DFT results

r²SCAN-D4//ωB97X-D3(BJ) run on gas-phase reaction MoCp2 + Si(OOH)(OSiH3)3 → MoH(OOSi(OSiH3)3)Cp2, second reactant: a molecular model of a hydroperoxide; surface modeled: silica (remark: not checked against measurements) finished: reaction enthalpy ΔHr (298 K) = -175.9 kJ mol⁻¹